{"compound": "UAuSb2", "space_group": "P4/nmm", "system": "ε_biax = +2% in the (001) plane", "method": "SevenNet-0 (machine-learned potential)", "volume [Å³ per atom]": 24.2}
{"compound": "HfTiCr4", "space_group": "Pmma", "system": "under uniaxial strain of -3% in the [100] direction", "method": "r2SCAN", "density of states within about 0.4 eV of the Fermi level [states/eV per atom]": 0.629, "energy relative to the unstrained cell [meV/atom]": 8.141, "uniaxial stress, positive in tension [GPa]": -6.010}
{"compound": "Ca2GeS4", "space_group": "P21/m", "system": "under uniaxial strain of -2.4% in the [001] direction", "method": "HSE06", "calculated band gap [eV]": 3.29}
{"compound": "vacancy-ordered double perovskite cesium platinum iodide", "method": "mBJ", "remark": "doubtful", "hole mass (harmonic mean over directions) [m_e]": 1.122}